First-principles data

MACE-MPA-0 (machine-learned potential) predicts that the point defect Zr_Hf in barium lead hafnium oxide (BaPbHf₂O₆) [Amm2] (1 of 6 replaced) has a substitution energy of 0.73 eV.
PET-MAD-S 1.6 (machine-learned potential) gives Al substituting for In (site 3 of 4) in In4Ga3As7 [Cm] (1 in 12) a substitution energy of -0.48 eV.
PBEsol predicts that Mn substituting for Rh in CsCl-type RhIn [Pm-3m] (1 in 16) has a substitution energy of 1.70 eV.
PBEsol gives the point defect Sb_Co in L12 VCo₃ (1 of 24 replaced) a substitution energy of 0.82 eV.
PBEsol gives the point defect Zn_Pd (site 1 of 2) in intermetallic Pd₃Au₁₂In [P4/mmm] (1 of 6 replaced) a substitution energy of -0.22 eV.
PBEsol gives In substituting for Al (site 1 of 3) in TiRu6Al5 [C2/m] (1 in 15) a substitution energy of 1.86 eV.
HSE06 predicts that the point defect Cl_C (next to 3 Ti and 3 V) in titanium vanadium aluminum carbide (Ti₄VAl₂C₃) [R3̄m] (1 of 12 replaced) has a substitution energy of 3.15 eV.
r²SCAN+SOC predicts that the point defect P_Ge (site 1 of 2) in Si₄CGe₃ [P4̄m2] (1 of 12 replaced) (remark: doubtful: it includes the strain energy of another functional's geometry) has a substitution energy of -0.36 eV.
PBEsol predicts that the point defect Re_Mn in intermetallic MnFeSn₄ [I422] (1 of 4 replaced) has a substitution energy of 0.52 eV.
SG4 predicts that I substituting for Se in Cu5Se2O [P21/m] (1 in 8) (remark: doubtful: it includes the strain energy of another functional's geometry) has a substitution energy of 0.38 eV.
LDA predicts that the point defect Cd_Zn in stannite copper zinc germanium sulfide [I4̄2m] (1 of 5 replaced) has a substitution energy of 0.60 eV.
HSE06 gives the point defect Pt_Ti (site 2 of 2) in γ-trititanium pentoxide (1 of 12 replaced) (remark: doubtful: it includes the strain energy of another functional's geometry) a substitution energy of 5.75 eV.
r2SCAN predicts that the point defect Au_Co in cobalt palladium silicide (CoPd₃Si₄) [Pm] (1 of 4 replaced) has a substitution energy of 1.34 eV.
HSE06 predicts that Cu substituting for Si in hexagonal WSi2 [P6222] (1 in 18) (remark: doubtful: it includes the strain energy of another functional's geometry) has a substitution energy of 0.28 eV.
r2SCAN gives the point defect Cl_P in magnesium platinum phosphide (MgPt₅P) [P4/mmm] (1 of 4 replaced) a substitution energy of 4.63 eV.
PBEsol gives the point defect Ti_Sc (next to 12 Al, 3 La and 1 Sc) in intermetallic LaSc₃Al₈ [Cm] (1 of 9 replaced) a substitution energy of 0.85 eV.
rev-vdW-DF2 gives Zr substituting for Ca in CaMgY2Au4 [R-3m] (1 in 4) (remark: doubtful: it includes the strain energy of another functional's geometry) a substitution energy of 0.62 eV.
PBEsol predicts that the point defect Co_Ni in intermetallic ScNi₂Zn₁₀ [P1̄] (1 of 4 replaced) has a substitution energy of 0.50 eV.
r²SCAN+rVV10 gives the point defect Fe_Cr (site 1 of 2) in hafnium niobium chromium nitride (HfNb₂Cr₂N₅) [R3m] (1 of 8 replaced) (remark: doubtful: it includes the strain energy of another functional's geometry) a substitution energy of 0.85 eV.
r2SCAN predicts that the point defect Cu_Ag (site 1 of 3) in intermetallic Pt₃Ag₅ [R3̄m] (1 of 20 replaced) has a substitution energy of 0.04 eV.
HSE06 gives the point defect Ru_Ir in intermetallic Ir₃In₇ [Im3̄m] (1 of 12 replaced) (remark: doubtful: it includes the strain energy of another functional's geometry) a substitution energy of 1.23 eV.
HSE06 gives Sb substituting for Te (site 1 of 5) in Cd4Zn2STe5 [Cm] (1 in 15) (remark: doubtful: it includes the strain energy of another functional's geometry) a substitution energy of 2.04 eV.
r²SCAN+rVV10 gives the point defect Sb_P (4-fold site) in sodium calcium aluminum phosphide (Na₃Ca₃AlP₄) [P6₃mc] (1 of 16 replaced) a substitution energy of 0.51 eV.
PET-OMAD-S (machine-learned potential) predicts that the point defect Hf_Zr in intermetallic ScZrRh₂ [Fm3̄m] (1 of 8 replaced) has a substitution energy of -0.19 eV.
r2SCAN predicts that the point defect Sc_Hf in hafnium nickel aluminum antimonide (Hf₂Ni₂AlSb) [Fdd2] (1 of 8 replaced) has a substitution energy of 0.21 eV.
r²SCAN+D3(BJ)-ATM gives the point defect In_Cd in magnesium cadmium zinc oxide (MgCd₂ZnO₄) [C2/m] (1 of 8 replaced) a substitution energy of 0.03 eV.
r2SCAN predicts that the point defect Ti_La in KLaS₂ (potassium lanthanum sulfide) [R3̄m] (1 of 7 replaced) has a substitution energy of 3.26 eV.
rVV10 predicts that the point defect As_Se (next to 2 Ta and 1 Zr) in zirconium tantalum selenide (Zr₂TaSe₆) [P1̄] (1 of 24 replaced) has a substitution energy of 1.14 eV.
HSE06 predicts that S substituting for As in InGa3P2As2 [Amm2] (1 in 8) (remark: doubtful: it includes the strain energy of another functional's geometry) has a substitution energy of 0.67 eV.
HSE06 gives Ga substituting for Hg (site 2 of 2) in Hg2GeSe4 [I-4] (1 in 10) (remark: doubtful: the k-mesh, or the interpolation on it, may be too coarse) a substitution energy of 0.08 eV.
LDA predicts that Ge substituting for P (next to 1 Ga and 3 In) in In5Ga2P2As5 [Cm] (1 in 6) (remark: doubtful: it includes the strain energy of another functional's geometry) has a substitution energy of 1.37 eV.
PBEsol predicts that the point defect Pb_Si (site 2 of 3) in lanthanum platinum tin silicide (La₂Pt₃SnSi₄) [C222] (1 of 12 replaced) has a substitution energy of 2.27 eV.